Calculated properties

Calculations on K3BeCl5 (space group No. 140) with r²SCAN+rVV10 yield a m* of holes parallel to the (001) plane of 3.0 m_0 and a hole effective mass along [001] of 2.4 m_0.
With r²SCAN+rVV10, we obtain for Cs2Zn3S4 (space group No. 72) a hole effective mass along [010] of 1.8 m_0, a hole mass along the a-axis of 1.8 m_0 and a hole effective mass along [001] of 2.5 m_0.
Calculations on Rb2SiTe3O12 (space group R-3m) with r2SCAN yield a m* of holes parallel to the (001) plane of 6.8 m_0 and a hole effective mass along [001] of 2.8 m_0.
With r²SCAN+rVV10, we obtain for LaCuSe2 (space group No. 156) a m* of holes parallel to the (001) plane of 0.56 m_0 and a hole effective mass along [001] of 1.2 m_0.